Calculated properties

zinc blende GaAs, interstitial Al diffusion, path: the lowest for long-range travel, charge +3 by PBEsol (remark: the same calculation in r2SCAN missed its lab check) -> ΔP_min, lowest principal value of the transition-state elastic dipole tensor less the orientational average of the ground-state one (P > 0 for expansion) -0.1 eV, intermediate principal value of the saddle-point elastic dipole tensor relative to the orientation-averaged ground state (positive = expansive) 1.1 eV, largest principal value of the saddle-point elastic dipole tensor relative to the orientationally averaged ground-state dipole tensor (positive for lattice expansion) 1.1 eV
α-Al2O3 (R-3c, #167), interstitial Pd diffusion, path: the lowest for long-range travel within one plane, charge 0 by HSE06 (remark: not checked against measurements) -> ΔP_min, lowest principal value of the transition-state elastic dipole tensor less the orientational average of the ground-state one (P > 0 for expansion) -0.8 eV, intermediate principal value of the saddle-point elastic dipole tensor relative to the orientation-averaged ground state (positive = expansive) 5.3 eV, largest principal value of the saddle-point elastic dipole tensor relative to the orientationally averaged ground-state dipole tensor (positive for lattice expansion) 16.8 eV
wurtzite GaN, interstitial Co diffusion, path: the lowest for long-range travel within one plane, charge +2 by HSE06 (remark: the supercell may bias an open shell's anisotropy; not checked against measurements) -> ΔP_min, lowest principal value of the transition-state elastic dipole tensor less the orientational average of the ground-state one (P > 0 for expansion) -0.2 eV, intermediate principal value of the saddle-point elastic dipole tensor relative to the orientation-averaged ground state (positive = expansive) 5.2 eV, largest principal value of the saddle-point elastic dipole tensor relative to the orientationally averaged ground-state dipole tensor (positive for lattice expansion) 11.8 eV
MnP-type NiSi (Pnma), Nb migration by the vacancy mechanism, path: the lowest for long-range travel along one line, on Ni's site, paired with a vacancy of Ni by RPBE (remark: a rival form or path lies close; not checked against measurements) -> ΔP_min, lowest principal value of the transition-state elastic dipole tensor less the orientational average of the ground-state one (P > 0 for expansion) -4.1 eV, intermediate principal value of the saddle-point elastic dipole tensor relative to the orientation-averaged ground state (positive = expansive) -0.8 eV, largest principal value of the saddle-point elastic dipole tensor relative to the orientationally averaged ground-state dipole tensor (positive for lattice expansion) 15.4 eV
α-Ge, interstitial Sb diffusion, path: the lowest for long-range travel, charge +1 by r2SCAN (remark: a rival form or path lies close; this method missed its lab check) -> ΔP_min, lowest principal value of the transition-state elastic dipole tensor less the orientational average of the ground-state one (P > 0 for expansion) -5.1 eV, intermediate principal value of the saddle-point elastic dipole tensor relative to the orientation-averaged ground state (positive = expansive) -2.0 eV, largest principal value of the saddle-point elastic dipole tensor relative to the orientationally averaged ground-state dipole tensor (positive for lattice expansion) 11.7 eV
monoclinic ZrO2, interstitial Ca diffusion, path: the lowest for long-range travel within one plane, charge +2 by HSE06 (remark: a rival form or path lies close; not checked against measurements) -> ΔP_min, lowest principal value of the transition-state elastic dipole tensor less the orientational average of the ground-state one (P > 0 for expansion) 4.6 eV, intermediate principal value of the saddle-point elastic dipole tensor relative to the orientation-averaged ground state (positive = expansive) 7.4 eV, largest principal value of the saddle-point elastic dipole tensor relative to the orientationally averaged ground-state dipole tensor (positive for lattice expansion) 15.4 eV
c-Si, interstitial Ca diffusion, path: the lowest for long-range travel, charge +2 by r2SCAN (remark: this method missed its lab check) -> ΔP_min, lowest principal value of the transition-state elastic dipole tensor less the orientational average of the ground-state one (P > 0 for expansion) -9.7 eV, intermediate principal value of the saddle-point elastic dipole tensor relative to the orientation-averaged ground state (positive = expansive) 8.0 eV, largest principal value of the saddle-point elastic dipole tensor relative to the orientationally averaged ground-state dipole tensor (positive for lattice expansion) 8.0 eV
rutile GeO2 (P42/mnm), Cl migration by the interstitial mechanism, path: the lowest for long-range travel along one line, charge +1 by r2SCAN (remark: a rival form or path lies close; not checked against measurements) -> ΔP_min, lowest principal value of the transition-state elastic dipole tensor less the orientational average of the ground-state one (P > 0 for expansion) -19.0 eV, intermediate principal value of the saddle-point elastic dipole tensor relative to the orientation-averaged ground state (positive = expansive) 5.0 eV, largest principal value of the saddle-point elastic dipole tensor relative to the orientationally averaged ground-state dipole tensor (positive for lattice expansion) 6.9 eV
m-HfO2, interstitial Ti diffusion, path: the lowest for long-range travel along one line, charge +2 by HSE06 (remark: a change of spin could lower the barrier; not checked against measurements) -> ΔP_min, lowest principal value of the transition-state elastic dipole tensor less the orientational average of the ground-state one (P > 0 for expansion) -2.5 eV, intermediate principal value of the saddle-point elastic dipole tensor relative to the orientation-averaged ground state (positive = expansive) 12.6 eV, largest principal value of the saddle-point elastic dipole tensor relative to the orientationally averaged ground-state dipole tensor (positive for lattice expansion) 26.2 eV
β-Si3N4, interstitial Fe diffusion, path: the lowest for long-range travel along one line, charge +1 by r2SCAN (remark: the supercell may bias an open shell's anisotropy; not checked against measurements) -> ΔP_min, lowest principal value of the transition-state elastic dipole tensor less the orientational average of the ground-state one (P > 0 for expansion) -1.2 eV, intermediate principal value of the saddle-point elastic dipole tensor relative to the orientation-averaged ground state (positive = expansive) -0.1 eV, largest principal value of the saddle-point elastic dipole tensor relative to the orientationally averaged ground-state dipole tensor (positive for lattice expansion) 4.3 eV
low quartz (SiO2), interstitial Pd diffusion, path: the lowest for long-range travel along one line, charge 0 by PBEsol (remark: a rival form or path lies close; not checked against measurements) -> ΔP_min, lowest principal value of the transition-state elastic dipole tensor less the orientational average of the ground-state one (P > 0 for expansion) -3.5 eV, intermediate principal value of the saddle-point elastic dipole tensor relative to the orientation-averaged ground state (positive = expansive) 1.0 eV, largest principal value of the saddle-point elastic dipole tensor relative to the orientationally averaged ground-state dipole tensor (positive for lattice expansion) 4.7 eV
c-BN, interstitial Mg diffusion, path: the lowest for long-range travel, charge +2 by PBEsol (remark: not checked against measurements) -> ΔP_min, lowest principal value of the transition-state elastic dipole tensor less the orientational average of the ground-state one (P > 0 for expansion) -18.5 eV, intermediate principal value of the saddle-point elastic dipole tensor relative to the orientation-averaged ground state (positive = expansive) 21.7 eV, largest principal value of the saddle-point elastic dipole tensor relative to the orientationally averaged ground-state dipole tensor (positive for lattice expansion) 21.7 eV
zinc blende Si0.5Ge0.5, interstitial Br diffusion, an ordered alloy, path: the lowest for long-range travel, charge +1 by r2SCAN (remark: a rival form or path lies close; an unconfirmed saddle; not checked against measurements) -> ΔP_min, lowest principal value of the transition-state elastic dipole tensor less the orientational average of the ground-state one (P > 0 for expansion) -4.0 eV, intermediate principal value of the saddle-point elastic dipole tensor relative to the orientation-averaged ground state (positive = expansive) 1.6 eV, largest principal value of the saddle-point elastic dipole tensor relative to the orientationally averaged ground-state dipole tensor (positive for lattice expansion) 8.2 eV
osbornite (TiN), interstitial H diffusion, path: the lowest for long-range travel by r2SCAN (remark: a rival form or path lies close; not checked against measurements) -> ΔP_min, lowest principal value of the transition-state elastic dipole tensor less the orientational average of the ground-state one (P > 0 for expansion) -0.1 eV, intermediate principal value of the saddle-point elastic dipole tensor relative to the orientation-averaged ground state (positive = expansive) 0.5 eV, largest principal value of the saddle-point elastic dipole tensor relative to the orientationally averaged ground-state dipole tensor (positive for lattice expansion) 0.5 eV
Mo (Im-3m, #229), Vac_{Mo}-mediated Pd_{Mo} diffusion, path: the lowest for long-range travel by RPBE (remark: the same calculation in PBEsol missed its lab check) -> ΔP_min, lowest principal value of the transition-state elastic dipole tensor less the orientational average of the ground-state one (P > 0 for expansion) -3.4 eV, intermediate principal value of the saddle-point elastic dipole tensor relative to the orientation-averaged ground state (positive = expansive) 1.6 eV, largest principal value of the saddle-point elastic dipole tensor relative to the orientationally averaged ground-state dipole tensor (positive for lattice expansion) 4.0 eV
C (Fd-3m), Li migration by the interstitial mechanism, path: the lowest for long-range travel, charge +1 by r2SCAN (remark: this method missed its lab check) -> ΔP_min, lowest principal value of the transition-state elastic dipole tensor less the orientational average of the ground-state one (P > 0 for expansion) -9.0 eV, intermediate principal value of the saddle-point elastic dipole tensor relative to the orientation-averaged ground state (positive = expansive) 9.9 eV, largest principal value of the saddle-point elastic dipole tensor relative to the orientationally averaged ground-state dipole tensor (positive for lattice expansion) 9.9 eV
α-Co, Vac_{Co}-mediated Si_{Co} diffusion, path: the lowest for long-range travel within one plane by PBEsol (remark: a rival form or path lies close; the same calculation in RPBE missed its lab check) -> ΔP_min, lowest principal value of the transition-state elastic dipole tensor less the orientational average of the ground-state one (P > 0 for expansion) -0.8 eV, intermediate principal value of the saddle-point elastic dipole tensor relative to the orientation-averaged ground state (positive = expansive) 1.2 eV, largest principal value of the saddle-point elastic dipole tensor relative to the orientationally averaged ground-state dipole tensor (positive for lattice expansion) 5.6 eV
B1 MgO, Vac_{Mg}-mediated Sn_{Mg} diffusion, path: the lowest for long-range travel, charge 0 by r2SCAN (remark: not checked against measurements) -> ΔP_min, lowest principal value of the transition-state elastic dipole tensor less the orientational average of the ground-state one (P > 0 for expansion) -5.7 eV, intermediate principal value of the saddle-point elastic dipole tensor relative to the orientation-averaged ground state (positive = expansive) -5.5 eV, largest principal value of the saddle-point elastic dipole tensor relative to the orientationally averaged ground-state dipole tensor (positive for lattice expansion) 17.5 eV
fcc Rh, Vac_{Rh}-mediated Mo_{Rh} diffusion, path: the lowest for long-range travel by PBEsol (remark: this method missed its lab check) -> ΔP_min, lowest principal value of the transition-state elastic dipole tensor less the orientational average of the ground-state one (P > 0 for expansion) 0.0 eV, intermediate principal value of the saddle-point elastic dipole tensor relative to the orientation-averaged ground state (positive = expansive) 0.2 eV, largest principal value of the saddle-point elastic dipole tensor relative to the orientationally averaged ground-state dipole tensor (positive for lattice expansion) 11.0 eV
zinc-blende ZnS (F-43m), O migration by the interstitial mechanism, path: the lowest for long-range travel, charge -2 by r2SCAN (remark: not checked against measurements) -> ΔP_min, lowest principal value of the transition-state elastic dipole tensor less the orientational average of the ground-state one (P > 0 for expansion) -10.4 eV, intermediate principal value of the saddle-point elastic dipole tensor relative to the orientation-averaged ground state (positive = expansive) -7.5 eV, largest principal value of the saddle-point elastic dipole tensor relative to the orientationally averaged ground-state dipole tensor (positive for lattice expansion) 4.9 eV
HfZrO4 (Pc), Mg migration by the interstitial mechanism, an ordered alloy, path: the lowest for long-range travel along one line, charge +2 by PBEsol (remark: a rival form or path lies close; not checked against measurements) -> ΔP_min, lowest principal value of the transition-state elastic dipole tensor less the orientational average of the ground-state one (P > 0 for expansion) -13.0 eV, intermediate principal value of the saddle-point elastic dipole tensor relative to the orientation-averaged ground state (positive = expansive) 0.4 eV, largest principal value of the saddle-point elastic dipole tensor relative to the orientationally averaged ground-state dipole tensor (positive for lattice expansion) 8.0 eV
3C-SiC (F-43m), N migration by the vacancy mechanism, path: the lowest for long-range travel, on C's site, paired with a vacancy of C, charge +2 by PBEsol (remark: a rival form or path lies close; the pair may not be bound; not checked against measurements) -> ΔP_min, lowest principal value of the transition-state elastic dipole tensor less the orientational average of the ground-state one (P > 0 for expansion) -11.4 eV, intermediate principal value of the saddle-point elastic dipole tensor relative to the orientation-averaged ground state (positive = expansive) -5.5 eV, largest principal value of the saddle-point elastic dipole tensor relative to the orientationally averaged ground-state dipole tensor (positive for lattice expansion) 23.5 eV
3C-GaP, Vac_{Ga}-mediated Ge_{Ga} diffusion, path: the lowest for long-range travel, charge -2 by r2SCAN (remark: not checked against measurements) -> ΔP_min, lowest principal value of the transition-state elastic dipole tensor less the orientational average of the ground-state one (P > 0 for expansion) -4.2 eV, intermediate principal value of the saddle-point elastic dipole tensor relative to the orientation-averaged ground state (positive = expansive) -1.3 eV, largest principal value of the saddle-point elastic dipole tensor relative to the orientationally averaged ground-state dipole tensor (positive for lattice expansion) 6.0 eV
bixbyite In2O3 (Ia-3), Au migration by the interstitial mechanism, path: the lowest for long-range travel, charge +1 by PBEsol (remark: not checked against measurements) -> ΔP_min, lowest principal value of the transition-state elastic dipole tensor less the orientational average of the ground-state one (P > 0 for expansion) -2.1 eV, intermediate principal value of the saddle-point elastic dipole tensor relative to the orientation-averaged ground state (positive = expansive) 4.9 eV, largest principal value of the saddle-point elastic dipole tensor relative to the orientationally averaged ground-state dipole tensor (positive for lattice expansion) 10.2 eV